Calculated properties

crystal  space group  system  experiment  functional  remark  result
CuAlSiTe4  #82  -  CuAlSiTe4 (tetragonal): density 4.86 g/cm³ (calculated from X-ray cell)  HSE06  -  calculated density 5.009 g/cc; mean NN distance 2.552 Å; cell length a 6.092 Å; c-axis lattice parameter 11.24 Å; average nearest-neighbor distance at the 4-coordinate Al site 2.632 Å
ordered Sn0.75Ge0.25O2  #71  -0.8% (001) biaxial strain  -  HSE06  -  theoretical direct gap E_g,dir 3.166 eV; median photon energy hν for optical transitions 11.74 eV; E(ε) − E(0) 3.019 meV/atom; mean in-plane stress σ_∥ (positive = tensile) -5.061 GPa
InAuSb  #216  -  -  WC  -  density of states within about 0.2 eV of the Fermi energy 0.555 states/eV per atom; mean magnitude of the group velocity on the Fermi surface 8.049 10⁵ m/s
ScAlSi2  #164  -  -  AM05  doubtful: it includes the strain energy of another functional's geometry  formation energy from the elements -0.37 eV/atom
Ni4BPb  #123  -  -  optB88-vdW  -  theoretical bandgap 0.00 eV
Zn3PrBi2  #164  +2.4% (0001) biaxial strain  -  PBEsol  -  ε_zz (z normal to the (0001) plane) -1.627 %
Sc2InP  #166  -  -  MACE-MPA-0 (machine-learned potential)  -  elastic modulus C44 47.82 GPa; VRH Poisson's ratio 0.244; longitudinal wave velocity of the polycrystalline aggregate 5.279 km s⁻¹; polycrystalline shear wave velocity 3.071 km s⁻¹; Debye temperature from elastic constants 361.2 K
C12H12N2Te2  #2  at 6 GPa  -  LDA  -  harmonic mean of the directional hole effective masses 0.734 m_0
Cd6S2Se3Te  #6  -  -  r2SCAN  -  formation energy from the elements -0.72 eV/atom
Hf2GaC  R3m  -  -  PBEsol  -  Debye temperature from elastic constants 392.8 K
Mg4CdHgSe6  #1  -  -  HSE06  -  theoretical bandgap 2.48 eV
TiGa2  Cmmm  -1.2% uniaxial strain along [010]  -  r2SCAN  -  density of states within about 0.2 eV of the Fermi energy 0.365 states/eV per atom; E(ε) − E(0) 1.376 meV/atom; longitudinal stress in uniaxial tension (+) or compression (−) -2.060 GPa